DFT results

- ferroelectric orthorhombic HfO2, La_Hf defect, spin state with total moment 1 μB for defect charge 0 and 0 μB for defect charge -1: HSE06 + one-dimensional multiphonon theory (remark: the same atoms are lower as another defect; from an extrapolated curve; near or past the s-wave limit, so it only shows fast capture; such values missed their lab check badly, and real capture can be far faster) direct multiphonon capture cross-section at 300 K (hole capture at charge -1) 1.2e-13 cm², direct multiphonon capture cross-section at 150 K (hole capture at charge -1) 2.3e-13 cm², direct multiphonon capture cross-section at 450 K (hole capture at charge -1) 8.6e-14 cm², direct multiphonon capture coefficient at 300 K (hole capture at charge -1) 7.8e-07 cm³/s, activation energy of the capture cross-section near 300 K (hole capture at charge -1) -0.02 eV
- monoclinic Ga2O3, S_O defect, O site with Ga coordination number 3 and average bond distance 1.91 Å, supercell moment 1 μB for charge +3, 0 μB for charge +2: DD-r²SCAN + one-dimensional multiphonon theory with HSE06 coupling (remark: one charge is never the lowest (negative U); the host also self-traps holes; the repulsion is overstated; such values missed their lab check badly, and real capture can be far faster) direct multiphonon capture cross-section at 300 K (hole capture at charge +2) 4.9e-24 cm²
- wurtzite GaN, F_N-Mn_Ga, spin state with total moment 4 μB for defect charge +2 and 5 μB for defect charge +1: HSE06 + one-dimensional multiphonon theory (remark: such values missed their lab check badly, and real capture can be far faster) direct multiphonon capture cross-section at 300 K (hole capture at charge +1) 1.7e-18 cm², direct multiphonon capture cross-section at 150 K (hole capture at charge +1) 4.1e-19 cm², direct multiphonon capture cross-section at 450 K (hole capture at charge +1) 3e-18 cm², direct multiphonon capture coefficient at 300 K (hole capture at charge +1) 1.8e-11 cm³/s, activation energy of the capture cross-section near 300 K (hole capture at charge +1) 0.04 eV
- bixbyite In2O3, Ru_In defect, In site with O coordination number 6 and average bond distance 2.18 Å, supercell moment 3 μB for charge +2, 2 μB for charge +1: r²SCAN + one-dimensional multiphonon theory with HSE06 coupling (remark: the host also self-traps holes; the repulsion is overstated; such values missed their lab check badly, and real capture can be far faster) direct multiphonon capture cross-section at 300 K (hole capture at charge +1) 9.6e-22 cm²
- diamond cubic Si in Fd-3m, Au on Si's site next to interstitial Na, net spin 1 μB at charge +1 and 0 μB at charge 0: HSE06 + one-dimensional multiphonon theory (remark: the spin is unsure; from an extrapolated curve; such values missed their lab check badly, and real capture can be far faster) direct multiphonon capture cross-section at 300 K (hole capture at charge 0) 9.2e-15 cm², direct multiphonon capture cross-section at 150 K (hole capture at charge 0) 5.4e-15 cm², direct multiphonon capture cross-section at 450 K (hole capture at charge 0) 1.1e-14 cm², direct multiphonon capture coefficient at 300 K (hole capture at charge 0) 1.4e-07 cm³/s, activation energy of the capture cross-section near 300 K (hole capture at charge 0) 0.02 eV
- rutile SnO2, In_Sn defect, spin state with total moment 2 μB for defect charge +1 and 1 μB for defect charge 0: HISS + one-dimensional multiphonon theory with HSE06 coupling (remark: such values missed their lab check badly, and real capture can be far faster) direct multiphonon capture cross-section at 300 K (hole capture at charge 0) 4.9e-15 cm²
- α-quartz SiO2, C_O-Cu_i, total magnetization (μB): 1 for q = 0, 0 for q = -1, metastable minimum for q = -1: HSE06 + one-dimensional multiphonon theory (remark: depends on where the coupling is taken; such values missed their lab check badly, and real capture can be far faster) direct multiphonon capture cross-section at 300 K (electron capture at charge 0) 2.6e-18 cm², direct multiphonon capture cross-section at 150 K (electron capture at charge 0) 1.7e-18 cm², direct multiphonon capture cross-section at 450 K (electron capture at charge 0) 5.2e-18 cm², direct multiphonon capture coefficient at 300 K (electron capture at charge 0) 4.4e-11 cm³/s, activation energy of the capture cross-section near 300 K (electron capture at charge 0) 0.03 eV
- alpha-Al2O3, Mg_Al-H_i, total magnetization (μB): 1 for q = -1, 0 for q = -2, metastable minimum for q = -1: HSE06 + one-dimensional multiphonon theory (remark: one charge is never the lowest (negative U); the pair isn't bound at some charges; from an extrapolated curve; other routes probably dominate; depends on where the coupling is taken; such values missed their lab check badly, and real capture can be far faster) direct multiphonon capture cross-section at 300 K (hole capture at charge -2) 2.9e-22 cm², direct multiphonon capture cross-section at 150 K (hole capture at charge -2) 1.3e-22 cm², direct multiphonon capture cross-section at 450 K (hole capture at charge -2) 1.6e-21 cm², direct multiphonon capture coefficient at 300 K (hole capture at charge -2) 2.3e-15 cm³/s, activation energy of the capture cross-section near 300 K (hole capture at charge -2) 0.08 eV